DFT results

We ran LAK + defect scattering theory on substitutional O (O_Au) in the off-centre configuration in AuAl [P2_1/m] (Au(2e) site, first neighbor Al at 2.59 Å, monoclinic β = 92°) (remark: not checked against measurements) and found that its residual resistivity in the dilute limit (averaged over directions) is 19.2 μΩ cm per at.%.